DFT-r2SCAN run on SrB2O4 (Pbca) finished: calculated density = 3.35 g/cm^3, cohesive energy = 6.56 eV per atom
DFT-r2SCAN run on tetragonal FeCo₃Ni₄ intermetallic (No. 139) finished: calculated density = 9.04 g/cm^3, energy above the convex hull of competing phases = 15 meV atom⁻¹, cohesive energy = 4.72 eV per atom, N(EF) = 0.46 per eV per atom
DFT-r2SCAN run on Hf4TiSn3O16 (P1) finished: E_form = -2.98 eV per atom
phonons alone in r2SCAN, at 300 K run on ScTiNi2 (P4/mmm) finished: electron mean free path λ at 300 K (r2SCAN) = 2.5 nm
DFT-r2SCAN run on Cu2ZnGaSi2P3S3 (P31) finished: magnetic moment per atom = 0.00 μ_B/atom
G0W0 from r2SCAN run on β-NaFeO2-type magnesium silicon nitride finished: computed difference between the direct and fundamental G0W0 band gaps without excitonic effects = 0.45 eV
r2SCAN+rVV10 run on tetragonal zinc selenate (No. 82) finished: compression modulus = 18 GPa
r2SCAN+U run on triclinic LaNiO₂(O₂) (No. 2) finished: frequency of the highest optical mode at q = 0 neglecting LO–TO splitting = 877 cm-1, IR intensity ratio I_max/ΣI = 39 %, IR intensity of the strongest mode = 1336 km/mol per formula unit, total IR intensity per unit volume = 44.39 km/mol per Å³, position of the strongest IR band = 603 cm-1
DFT-HSE06 run on trigonal strontium tantalum oxide (Sr₅Ta₄O₁₅) (No. 164) finished: high-frequency dielectric constant = 4.00, lowest zone-center optical phonon frequency = -122 cm-1, ω_max(Γ) with LO–TO splitting = 913 cm-1
DFT-HSE06 run on tetragonal gallium nitride (GaN₃) (No. 140) finished: magnetic moment per atom = 0.00 μ_B/atom
r2SCAN+rVV10 with independent particles and HSE06's gap, at long wavelengths run on Na2N2O3 (P-1), gap: HSE06, wavelength: 589, thickness: 500 finished: static refractive index in the independent-particle approximation = 1.68, static birefringence Δn (IPA) = 0.523
r2SCAN+rVV10 run on orthorhombic cesium cadmium telluride (Cs₆Cd₆Te₁₁) (No. 26) finished: computed energy gap = 0.80 eV
DFT-r2SCAN run on hexagonal barium ruthenium germanide (BaRu₃Ge₂) (No. 191), (202̄1)-oriented surface finished: electron work function = 3.43 eV
DFT-r2SCAN run on orthorhombic lutetium titanium oxide (Lu₂TiO₅) (No. 63) finished: computed energy gap = 3.37 eV
r2SCAN+U run on tetragonal sodium manganese indium fluoride (NaMnInF₆) (No. 102) finished: compression modulus = 69 GPa
DFT-r2SCAN run on cubic LiCu₂Sn intermetallic (No. 225), (111)-oriented surface finished: electron work function = 3.17 eV